Computed values

* Cs3La3TeS5 [Cm, #8]: r²SCAN+D3(BJ)-ATM (remark: doubtful: it includes the strain energy of another functional's geometry) energy of mixing from CsLaTe2 and CsLaS2 in the R3m structure 15.71 meV/atom